Computed values

We ran r²SCAN-D4//ωB97X-D3(BJ) on the gas-phase reaction SiCl(CH3)3 + Si(OCH3)(OSiH3)3 → Si(CH3)3(OSi(OSiH3)3) + CH3Cl (second reactant: a molecular model of a methoxy group; surface modeled: silica) (remark: not checked against measurements; one step's saddle wasn't found in DFT) and found that its enthalpy of the singlet transition state for step 2 of 2 relative to the separated reactants at 298 K is 211.0 kJ mol⁻¹.
When the gas-phase reaction Si(NMe2)3(O2CH) → Si(NMe2)3 + O2CH is calculated with r²SCAN-D4//PBE0-D3(BJ) (remark: not checked against measurements), the enthalpy of bond dissociation at 298 K is 472.6 kJ mol⁻¹.
When the gas-phase dissociation GeH(OMe)2 → Ge(OMe)2 + H is calculated with r²SCAN-D4//ωB97X-D3(BJ) (remark: not checked against measurements), the bond dissociation energy D_0 is 1.21 eV.
We ran optB88-vdW//r²SCAN+rVV10 on H2 adsorbed on amorphous Al2O3 with 7.2 OH per nm², carrying the product of O-H* + RuO4 → O-RuO3(OH)* (A = 1.11 nm² per cell) (remark: not checked against measurements; one patch of a glass that a learned potential made; the slab has a lower form) and found that its molecular adsorption energy, E(surface + molecule) − E(surface) − E(molecule) is -0.14 eV.
We ran r²SCAN+rVV10//rev-vdW-DF2 on the CHCHCCHCH* fragmentation step giving CHCHCCH* + CH* on an Mo(110) slab (remark: not checked against measurements) and found that its reaction energy with each species adsorbed separately is -0.83 eV.
When tetrakis(dimethylamido)titanium adsorbed on bare W(110) (1.13 nm² cell, gas at 10 Pa) is calculated with transition-state theory on r²SCAN+rVV10, the log10 of the equilibrium fractional coverage of the molecular (non-dissociated) precursor state at 250 °C, ignoring its reactions is 0.0.
We ran CCSD(T)//ωB97X-D3(BJ) on the gas-phase dissociative ionization e⁻ + MgCl(OMe) → MgCl⁺ + OCH3 + 2 e⁻ (remark: not checked against measurements) and found that its thermochemical onset at 0 K is 11.86 eV.
When bis(acetylacetonato)dioxomolybdenum adsorbed on amorphous TiO2 with 4.1 OH/nm² (10 Pa gas pressure, 1.46 nm² cell) is calculated with transition-state theory on HSE06-D3(BJ)//r²SCAN+rVV10 (remark: not checked against measurements; a lower, reacted state exists; one patch of a glass that a learned potential made), the log10 of the equilibrium fractional coverage of the molecular (non-dissociated) precursor state at 250 °C, ignoring its reactions is 0.0.
When interstitial H near the interface of Si3N4 on the polar faces of GaN (0.9 Å into the amorphous Si3N4 from interface 2, the N face, (000-1), of GaN against Si3N4, bonded to 1 N at charge +1, bonded to 1 Si at charge -1) is calculated with HISS (remark: one site in one model; a metastable level in HSE06; the same calculation in HSE06 missed its lab check), the energy of the 0/-1 transition level relative to the valence-band edge of GaN is 1.71 eV.
We ran a collision-limit estimate on ωB97M(2)//PBE0-D3(BJ) on the gas-phase reaction Sc(dmap)3 → Sc(dmap)2 + dmap (dmap: 1-dimethylamino-2-propoxo) (remark: not checked against measurements; the functionals disagree widely) and found that its upper-limit estimate of log10(k∞ / s⁻¹) at T = 200 °C is -35.8, its upper-limit estimate of log10(k∞ / s⁻¹) at T = 300 °C is -25.7 and its upper-limit estimate of log10(k∞ / s⁻¹) at T = 400 °C is -18.6.
We ran transition-state theory on r²SCAN-D4//PBE0-D3(BJ) on the gas-phase reaction WCl6 + NH3 → WCl5(NH2) + HCl (remark: not checked against measurements; the barrier from the reactants' complex may be much higher) and found that its log10 of the effective first-order rate constant in s⁻¹ for 100 Pa of coreactant at 200 °C is -4.9, its log10 of the effective first-order rate constant in s⁻¹ for 100 Pa of coreactant at 300 °C is -3.5 and its log10 of the effective first-order rate constant in s⁻¹ for 100 Pa of coreactant at 400 °C is -2.6.
We ran LDA on anatase-phase TiO2 in which germanium replaces 7 of the titanium atoms in 8 formula units (model: one quasi-random cell, geometry: stress-free, space group: P-42m, axes: ideal anatase with a ≤ b, single domain, 0 K, fixed strain) (remark: the same calculation in r2SCAN+rVV10 missed its lab check) and found that its ⟨εs⟩ is 12.1, its static dielectric constant along a is 13.5, its b-axis static k value is 13.5 and its c-axis static dielectric constant is 9.39.
When one Ir atom on free-standing monolayer 1H-MoSe2 with a vacancy of one Mo and three of its Se neighbours (cut from the upper face) (where it lands from above, in a periodic sheet of 77 atoms) is calculated with r²SCAN+rVV10, the highest occupied eigenvalue aligned to the electrostatic vacuum potential on the atom's side is -5.32 eV and the energy of the lowest unoccupied state referenced to the atom-side vacuum level is -4.84 eV.
When Cd(Si) in Si (charge 0, spin 1, about C3v symmetry, nucleus: Si with 4 Si at 2.35 to 2.36 Å, 3.71 Å from the atom with the most spin, mean of 3 alike) is calculated with HSE06 (remark: the ground state is unsure; the isotropic part lacks core polarization), the ²⁹Si A-tensor principal component of least magnitude is -3.73 MHz, the median-magnitude eigenvalue of A(²⁹Si) is -3.88 MHz and the ²⁹Si HF tensor principal value Aii (largest in magnitude) is -9.01 MHz.
When phenol adsorbed on Ru(0001), with a full layer of H in fcc hollows (coverage 0.99 × 10¹⁴ cm⁻², molecular state) is calculated with r²SCAN+rVV10, the net QTAIM charge of the adsorbate is 0.04 e and the change in surface work function due to the adsorbate is -0.27 eV.
When the gas-phase dissociative electron attachment e⁻ + GaCl(NEtMe) → Ga(NEtMe) + Cl⁻ is calculated with B2GP-PLYP-D3(BJ)//ωB97X-D3(BJ) (remark: not checked against measurements), the thermochemical onset at 0 K is -1.05 eV.
We ran harmonic transition-state theory on rev-vdW-DF2 on the reaction Mo(CO)6* → Mo(CO)5* + CO* on Si-terminated Mo3Si(110) (remark: this method missed its lab check on barriers; a bond is so stretched that an adsorbate may be little more than its pieces) and found that its common logarithm of the rate constant of the back reaction in s⁻¹ per site, at 300 °C and unit coverages is -12.3.
We ran harmonic transition-state theory on RPBE//rev-vdW-DF2 on the reaction MoCpN* → MoN* + (Cp)* on Mo/N-terminated β-Mo2N(001) (remark: DFT didn't follow the whole path) and found that its log10(k1/s⁻¹), forward step, T = 200 °C is -2.4, its log10(k1/s⁻¹), forward step, T = 300 °C is 0.2, its log10(k1/s⁻¹), forward step, T = 400 °C is 2.0 and its common logarithm of the rate constant of the back reaction in s⁻¹ per site, at 300 °C and unit coverages is 10.9.
When a freestanding (101)-oriented HfO2 thin film 8 cation layers thick, cut from the ferroelectric orthorhombic Pca2_1 phase (polar c axis, 1 O replaced by 2 Cl apiece on each surface per 36 Å² cell, faces labeled by the as-cut polarization) is calculated with r²SCAN+rVV10 (remark: not checked against measurements; the film left that phase as it relaxed, and what it became depends on the search), the mean cation–anion bond length in cation layer 1 (numbered from the positively polarized face) is 2.155 Å, the mean cation–anion bond length in cation layer 2 (numbered from the positively polarized face) is 2.122 Å, the mean cation–anion bond length in cation layer 3 (numbered from the positively polarized face) is 2.127 Å, the mean cation–anion bond length in cation layer 4 (numbered from the positively polarized face) is 2.128 Å, the mean cation–anion bond length in cation layer 5 (numbered from the positively polarized face) is 2.128 Å and the mean cation–anion bond length in cation layer 6 (numbered from the positively polarized face) is 2.127 Å.
We ran rev-vdW-DF2 on the band of the antisymmetric Hf-Cl stretch of Cl bonded to Hf (2 modes per cell) at the reacting site after the step C-H* + HfCl4 → C-HfCl3* + HCl on diamond(111) with each topmost C atom bonded to one H atom (in-plane cell area of 0.9 nm²) (remark: the product may have lower forms) and found that its ω_harm (intensity-weighted mean) is 363 cm-1.
We ran optB88-vdW//rev-vdW-DF2 on Al(CH3)2Cp adsorbed on Al/Co-terminated CoAl(110) (remark: the same calculation in rev-vdW-DF2 missed its lab check on binding energies; some starts fell apart, so it may be short-lived) and found that its adsorption free energy in the harmonic approximation at 200 °C and 10 Pa is -0.03 eV, its adsorption free energy in the harmonic approximation at 300 °C and 10 Pa is 0.31 eV and its adsorption free energy in the harmonic approximation at 400 °C and 10 Pa is 0.64 eV.
We ran ωB97M-V//ωB97X-D3(BJ) on gaseous CH3CH2CH2CH2CH2CH2CH2 (remark: not checked against measurements) and found that its IP_ad (cation rearranges during geometry optimization) is 6.73 eV.
When [CrF4]²⁻ in aqueous solution (square planar, quintet) is calculated with B3LYP-D4/C-PCM with no outer waters, the largest harmonic vibrational wave number ν̃ is 455 cm-1.
When the reaction Hf-O + HF → Hf-F + H-O of one molecule with one Hf-O bond in amorphous Hf2Si2O5N2 (at one 1.89 Å bond picked as typical, with the attacked Hf bonded to 3 O and 2 N, and the leaving O to 1 Si and 1 Hf at an angle of 157° to the bond) is calculated with r²SCAN on r²SCAN+rVV10 geometries (remark: barely checked against measurements; a learned potential made the glass; probably about 0.2 eV too low, to judge by coupled cluster on molecules; the search is unsure in glasses with a metal; the attacked bond doesn't fully break), the barrier height ΔE‡ relative to the infinitely separated molecule and glass is 0.50 eV and the reaction barrier measured from the molecule's most stable state beside the bond is 0.93 eV.